Calculated properties

Formula	Space group	Method	Remark	E_form [eV atom⁻¹]
In2PtAg	P4/mmm, #123	DFT-r2SCAN	-	-0.2
SrAu2Al2	I4/mmm, #139	optPBE-vdW	-	-0.7
TiPdSi	P63mc, #186	DFT-r2SCAN	-	-0.8
MgPtPdSi	Pmmm, #47	optB88-vdW	doubtful: it includes the strain energy of another functional's geometry	-0.5
Zn3InO4	I-42m, #121	DFT-r2SCAN	-	-1.5
ScHBrI	R3m, #160	rVV10	-	-1.4
Ta8Au	I4/mmm	DFT-HSE06	-	-0.1
Bi2SnTe	I-42d, #122	DFT-r2SCAN	-	0.2
MgZn4Te5	I-4m2, #119	DFT-r2SCAN	-	-0.7
Mg2AgGaS4	I-42m, #121	r2SCAN+rVV10+SOC	-	-1.2
GaAlSb2	P21/m, #11	DFT-HSE06	doubtful: it includes the strain energy of another functional's geometry	-0.1
Ag2HgPbS2Se2	Fmm2, #42	r2SCAN+rVV10	-	-0.2